According to HSE, Ni replacing B (Ni_B) in c-boron nitride (charge +1, spin 1, about Cs symmetry, nucleus: Ni with 4 N at 1.77 Å, part of the defect and with the most spin) (remark: transition-metal guests' couplings missed their lab check; much of the isotropic part may be the PAW potential's error; the orbital term is left out, and may be large) has an isotropic component of the nickel-61 hyperfine tensor of 49.0 MHz.

According to r²SCAN on HSE06 geometries, Ni on Ti's site in rutile TiO2 (space group P42/mnm) (charge +1, spin 1/2, about C1 symmetry, nucleus: Ni with 6 O at 1.85 to 1.89 Å, part of the defect, 1.85 Å from the atom with the most spin) (remark: transition-metal guests' couplings missed their lab check; this charge is never the stable one; the ground state is unsure) has an isotropic component of the nickel-61 hyperfine tensor of 17.7 MHz and a ⁶¹Ni anisotropic hyperfine coupling (A∥ − A_iso)/2 of -3.06 MHz.

According to r²SCAN on HSE06 geometries, Ni replacing La (Ni_La) in A-lanthanum oxide (charge +1, spin 2, about Cs symmetry, nucleus: Ni with 4 O at 1.86 to 1.93 Å, part of the defect and with the most spin) (remark: transition-metal guests' couplings missed their lab check; a lower, rearranged state exists; much of the isotropic part may be the PAW potential's error; the orbital term is left out, and may be large) has an isotropic component of the nickel-61 hyperfine tensor of 36.4 MHz.

At the r²SCAN on HSE06 geometries level, In on Si's site next to interstitial Ni in diamond cubic Si (space group Fd-3m) (charge 0, spin 1/2, about Cs symmetry, nucleus: Ni with 5 Si at 2.27 to 2.37 Å and 1 In at 2.53 Å, part of the defect and with the most spin) (remark: transition-metal guests' couplings missed their lab check; much of the isotropic part may be the PAW potential's error; the orbital term is left out, and may be large) shows an isotropic component of the nickel-61 hyperfine tensor of 41.7 MHz.